DFT results

1. Pb3ICl5, two-dimensional structure: HSEsol (remark: doubtful: it includes the strain energy of another functional's geometry) energy of mixing from PbI2 and PbCl2 as such sheets 2.387 meV/atom